DFT results

- GaAs, Pd at the Ga position (Pd(Ga)), charge -1, spin 1, about C3v symmetry, nucleus: As with 4 Ga at 2.44 to 2.45 Å, 6.25 Å from the atom with the most spin, mean of 3 alike: HSE06 (remark: the ground state is unsure; sensitive to the k-mesh; the isotropic part lacks core polarization; in a test radical the isotropic part was over 25% off the all-electron value) principal ⁷⁵As hyperfine value (smallest in size) 7.13 MHz, principal ⁷⁵As hyperfine value (middle in size) 7.36 MHz, principal ⁷⁵As hyperfine value (largest in size) 14.5 MHz